formula & symmetry & case & functional & result \\
\hline
Al6 B1 C2 In3 & C2/m & - & DFT-PBEsol & ΔHf 0.08 eV/atom \\
BaZnSi & P63/mmc & (11-20) surface, 6.4 Å film & DFT (r2SCAN) & electronic DOS in a window of about ±0.2 eV centered on the Fermi energy 0.455 states/eV per atom \\